## Mn$_3$RhN antiperovskite, (110)-oriented surface, terminated by a half layer of Mn over MnRhN
r²SCAN results
outer atoms move out from slab middle (Mn): -0.25 Å

## BaAu$_2$GeS$_4$ [C222$_1$], (010)-oriented surface, terminated by Ba over 2 S
r²SCAN results
outer atoms move out from slab middle (Ba): -0.59 Å

## CuAl$_3$As$_2$Se$_2$ [P$\bar{4}$m2], (114)-oriented surface, terminated by CuAl$_3$As$_2$Se$_2$ over CuAl$_3$As$_2$Se$_2$
r²SCAN results
outer atoms move out from slab middle (As): 0.23 Å
outer atoms move out from slab middle (Cu): -0.60 Å

## CePd2As2 [I4/mmm], (001) surface, ending in half a plane of Ce over As
r²SCAN results
outer atoms move out from slab middle (Ce): -0.45 Å